formula & system & theory & remark & result \\
\hline
clean RuAl(110) slab & C atom (bonded to 3 H and Pt, and to 2 Ru of the surface) of intact adsorbed Pt(MeCp)Me3, adsorption density 1.00 nm⁻² & r2SCAN ΔSCF on r2SCAN+rVV10 geometries & not checked against measurements; partly dissociated, with a bond stretched by over 18%; at best metastable, as a reacted form is lower & core-level C 1s binding-energy shift (relative to C bonded to 3 H and Pt in gaseous Pt(MeCp)Me3, after adding the adsorbate-free surface's work function) -0.31 eV; initial-state part of the C 1s shift (relative to C bonded to 3 H and Pt in gaseous Pt(MeCp)Me3, after adding the adsorbate-free surface's work function) 2.32 eV; final-state (screening) part of the C 1s shift (relative to C bonded to 3 H and Pt in gaseous Pt(MeCp)Me3, after adding the adsorbate-free surface's work function) -2.63 eV \\
amorphous HfO2 with 6.7 OH groups/nm² & C atom (bonded to 3 H and C; one of 3 alike) of intact adsorbed NEt3, adsorption density 0.84 nm⁻² & HSE06 ΔSCF on r2SCAN+rVV10 geometries & not checked against measurements; one small patch, and a learned potential made the glass & core-level C 1s binding-energy shift (relative to C bonded to 3 H and C in gaseous NEt3) -0.72 eV \\
amorphous SiO2 with 4.1 OH per nm² & C atom (in C6H14NSi; bonded to 2 H, N and C; one of 2 alike) of the adsorbed product of the step O-H* + SiMe3(NC4H8) → O-SiMe2(NC4H8)* + CH4, coverage 0.69 per nm² & r2SCAN ΔSCF on r2SCAN+rVV10 geometries & not checked against measurements; one small patch, and a learned potential made the glass; the surface is metastable, as it has a lower form; the product may have lower forms & core-level C 1s binding-energy shift (relative to C bonded to 2 H, N and C in gaseous SiMe3(NC4H8)) 0.00 eV; initial-state part of the C 1s shift (relative to C bonded to 2 H, N and C in gaseous SiMe3(NC4H8)) 0.85 eV; final-state (screening) part of the C 1s shift (relative to C bonded to 2 H, N and C in gaseous SiMe3(NC4H8)) -0.85 eV \\
F/Si(100)-(2×1) (1 ML, one F per dimer atom) & C atom (in CH3; bonded to 3 H, and to Si of the surface) of reacted GaMe3 (split into C2H6Ga (on Si) and CH3 (on Si)), adsorption density 0.85 nm⁻² & HSE06 ΔSCF on r2SCAN+rVV10 geometries & not checked against measurements; other products may be lower & core-level C 1s binding-energy shift (relative to C bonded to 3 H and Ga in gaseous GaMe3) 0.11 eV \\
beta-silicon nitride & Ge_{Si}-C_{N} associate, charge +1, on the N site with 3 Si at 1.73 Å, atom: C with 1 N at 1.69 Å, 2 Si at 1.89 to 1.90 Å and 1 Ge at 1.95 Å, part of the defect & r2SCAN ΔSCF & such values missed their lab check & core-level C 1s binding-energy shift (relative to C on Si's site at charge 0) -4.33 eV; initial-state part of the C 1s shift (relative to C on Si's site at charge 0) -3.89 eV; final-state (screening) part of the C 1s shift (relative to C on Si's site at charge 0) -0.44 eV \\
adsorbate-free Ru (0001) facet & C atom (in C10H24N3W; bonded to 3 H and C; one of 6 alike) of reacted W(NtBu)2(NMe2)2 (split into C10H24N3W (on Ru) and C2H6N (on Ru)), adsorption density 0.63 nm⁻² & RPBE ΔSCF on r2SCAN+rVV10 geometries & not checked against measurements; other products may be lower; a charge-transfer final state, so the main line may lie higher & core-level C 1s binding-energy shift (relative to C bonded to 3 H and C in gaseous W(NtBu)2(NMe2)2, after adding the adsorbate-free surface's work function) 0.13 eV \\
adsorbate-free Ir (111) facet & C atom (in C14H17Ru; bonded to 3 C and Ru; one of 2 alike) of the adsorbed product of the step Ru(EtCp)2 → C14H17Ru* + H* (Ru(EtCp)2 dissociates at a C-H bond of an ethyl's CH3), adsorption density 0.98 nm⁻² & r2SCAN ΔSCF on r2SCAN+rVV10 geometries & not checked against measurements; the product may have lower forms & core-level C 1s binding-energy shift (relative to C bonded to 3 C and Ru in gaseous Ru(EtCp)2, after adding the adsorbate-free surface's work function) 0.07 eV; initial-state part of the C 1s shift (relative to C bonded to 3 C and Ru in gaseous Ru(EtCp)2, after adding the adsorbate-free surface's work function) 1.87 eV; final-state (screening) part of the C 1s shift (relative to C bonded to 3 C and Ru in gaseous Ru(EtCp)2, after adding the adsorbate-free surface's work function) -1.80 eV \\
SiO2 on the polar faces of 4H-SiC (model 2) & C atom (bonded to 3 Si at 1.78 to 1.79 Å; 0.0 Å from the defect's centre; 0.8 Å into the 4H-SiC from the interface at the C face (000-1) of 4H-SiC) at a C dangling bond (backed by three Si) (charge -1; 0.8 Å into the 4H-SiC from the interface at the C face (000-1) of 4H-SiC) in a stack & r2SCAN ΔSCF on HSE06 geometries & atoms' shifts narrowly missed their lab check; one small model of the interface & core-level C 1s binding-energy shift (relative to the same atom without the defect) -2.43 eV \\